We ran PET-OMAD-S (machine-learned potential) on GaB3Sb2As2 (Cm) and found that its B_0 is 95 GPa. We ran r²SCAN+D3(BJ) on T-YNbO4 (-0.75% uniaxial strain along [001]) and found that its static relative permittivity is 19.4.